Calculated properties

Crystal; Space group; Case; Functional; Remark; Result
ordered Hf0.5Zr0.5B; P4/mmm, No. 123; on the lattice of HfZrC2; r2SCAN; -; "mean nearest-neighbor separation 2.337 angstrom; mean B-site bond distance (CN = 6) 2.337 angstrom"
InSbSe2; C2/m, No. 12; -; PBEsol; -; V/N 30 A^3/atom
ScVFe2C; P4/mmm, No. 123; -; PBEsol; doubtful; "crystal density 6.327 g/cm^3; mean nearest-neighbor separation 2.082 angstrom"
CaV4O10; Pmm2, No. 25; no spin; vdW-DF2; doubtful: it includes the strain energy of another functional's geometry; energy difference E − EFM (reference initialized as FM) 72.27 meV per V atom